{"formula": "4H-silicon carbide", "case": "(Cl_C–F_i) defect complex, 4H polytype, charge -1, spin 1/2, on the hexagonal site of C, about C1 symmetry, nucleus: C with 4 Si at 1.88 to 1.90 Å, 4.4 Å from the atom with the most spin", "xc": "DD-PBE0 on HSE06 geometries", "isotropic ¹³C hyperfine coupling constant [MHz]": 18.9, "¹³C anisotropic hyperfine parameter b (A∥ = a + 2b) [MHz]": 1.68, "local spin population from Voronoi analysis [electrons]": 0.016}